1. AsCaClHg (space group R$\bar{3}$m, No. 166): DFT (LDA) VRH shear modulus G 19.80 GPa, Hill-averaged Young's modulus 53.63 GPa, C$_{11}$ 100.6 GPa, C$_{12}$ 55.81 GPa, C$_{13}$ 43.11 GPa, C$_{33}$ 77.09 GPa
2. Cd$_{2}$InNaS$_{3}$Se (space group Cm, No. 8): PET-MAD-S 1.6 (machine-learned potential) VRH shear modulus G 11.66 GPa, Hill-averaged Young's modulus 32.24 GPa, highest Gamma-point phonon wavenumber of the calculated cell 311.8 cm^-1, mixing enthalpy with respect to I$\bar{4}$2m NaCd$_{2}$InS$_{4}$ and I$\bar{4}$2m NaCd$_{2}$InSe$_{4}$ 0.649 meV per atom, Poisson's ratio (Hill) 0.382, aggregate compressional wave velocity V$_{P}$ 3.825 km s⁻¹
3. La2Al2Se3S (space group Cm): DFT-PBEsol VRH shear modulus G 40.08 GPa, Hill-averaged Young's modulus 100.1 GPa, highest Gamma-point phonon wavenumber of the calculated cell 332.1 cm^-1, mixing enthalpy with respect to Pm LaAlSe$_{2}$ and Pm LaAlS$_{2}$ 17.13 meV per atom, Poisson's ratio (Hill) 0.249, aggregate compressional wave velocity V$_{P}$ 4.741 km s⁻¹
4. Al$_{7}$P$_{6}$Sb (space group R3m, No. 160): SevenNet-l3i5 (machine-learned potential) VRH shear modulus G 36.04 GPa, Hill-averaged Young's modulus 93.07 GPa, C$_{11}$ 130.5 GPa, C$_{12}$ 49.93 GPa, C$_{13}$ 42.49 GPa, C$_{33}$ 137.9 GPa
5. AsCaMg$_{2}$Sb (space group P3m1, No. 156): DFT-PBEsol VRH shear modulus G 31.33 GPa, Hill-averaged Young's modulus 76.94 GPa, C$_{11}$ 90.71 GPa, C$_{12}$ 33.13 GPa, C$_{13}$ 25.50 GPa
6. Rh3PtAl4 (space group Pmmm): PET-OMat-S (machine-learned potential) VRH shear modulus G 81.15 GPa, Hill-averaged Young's modulus 212.7 GPa, Poisson's ratio (Hill) 0.310, aggregate compressional wave velocity V$_{P}$ 5.670 km s⁻¹, shear sound speed (polycrystalline) 2.974 km s⁻¹, Debye temperature (elastic) 412.5 K
7. C$_{4}$Nb$_{2}$VW (space group Pmm2, No. 25): SevenNet-l3i5 (machine-learned potential) VRH shear modulus G 152.2 GPa, Hill-averaged Young's modulus 384.1 GPa, Poisson's ratio (Hill) 0.262, aggregate compressional wave velocity V$_{P}$ 7.207 km s⁻¹, shear sound speed (polycrystalline) 4.094 km s⁻¹, Debye temperature (elastic) 614.7 K
8. ClScSe (space group Pmmn, No. 59): DFT (LDA) VRH shear modulus G 18.17 GPa, Hill-averaged Young's modulus 46.42 GPa, Poisson's ratio (Hill) 0.277
9. F$_{6}$FeLi (space group R$\bar{3}$, No. 148): DFT (LDA) VRH shear modulus G 25.60 GPa, Hill-averaged Young's modulus 64.03 GPa, C$_{11}$ 71.71 GPa, C$_{12}$ 19.40 GPa, C$_{13}$ 30.57 GPa, C$_{33}$ 85.07 GPa
10. ordered Sn$_{0.25}$Si$_{0.75}$ (space group P$\bar{6}$m2, No. 187): PET-OMAD-S (machine-learned potential) VRH shear modulus G 35.63 GPa, Hill-averaged Young's modulus 91.45 GPa, C$_{11}$ 120.7 GPa, C$_{12}$ 51.12 GPa, C$_{13}$ 35.32 GPa, C$_{33}$ 148.6 GPa
11. CaMoSe4 (space group #88): PET-OMat-S (machine-learned potential) VRH shear modulus G 8.69 GPa, Hill-averaged Young's modulus 23.88 GPa, C$_{11}$ 51.78 GPa, C$_{12}$ 27.28 GPa, C$_{13}$ 25.44 GPa, C$_{33}$ 33.41 GPa
12. AlAsGa$_{2}$P$_{2}$ (space group P$\bar{3}$m1, No. 164): PET-OMAD-S (machine-learned potential) VRH shear modulus G 39.66 GPa, Hill-averaged Young's modulus 103.6 GPa, C$_{11}$ 147.4 GPa, C$_{12}$ 56.03 GPa, C$_{13}$ 66.55 GPa, C$_{33}$ 129.1 GPa
13. ZnLuNO (space group Pmma): SevenNet-l3i5 (machine-learned potential) VRH shear modulus G 37.28 GPa, Hill-averaged Young's modulus 101.6 GPa, Poisson's ratio (Hill) 0.363, aggregate compressional wave velocity V$_{P}$ 4.590 km s⁻¹, shear sound speed (polycrystalline) 2.131 km s⁻¹, Debye temperature (elastic) 298.8 K
14. ordered AlAs$_{0.5}$Sb$_{0.5}$ (space group R3m, No. 160): PET-OMat-S (machine-learned potential) VRH shear modulus G 31.81 GPa, Hill-averaged Young's modulus 80.28 GPa, C$_{11}$ 102.0 GPa, C$_{12}$ 34.87 GPa, C$_{13}$ 29.40 GPa, C$_{33}$ 114.7 GPa
15. Ba2RuRhPb2 (space group P-4m2): PET-MAD-S 1.6 (machine-learned potential) VRH shear modulus G 19.51 GPa, Hill-averaged Young's modulus 49.58 GPa, C$_{11}$ 77.22 GPa, C$_{12}$ 30.89 GPa, C$_{13}$ 21.21 GPa, C$_{33}$ 42.04 GPa
16. Cd5S3Te2 (space group C2): Stillinger-Weber (force field) VRH shear modulus G 29.35 GPa, Hill-averaged Young's modulus 74.09 GPa, highest Gamma-point phonon wavenumber of the calculated cell 364.6 cm^-1, Poisson's ratio (Hill) 0.262, aggregate compressional wave velocity V$_{P}$ 4.112 km s⁻¹, shear sound speed (polycrystalline) 2.336 km s⁻¹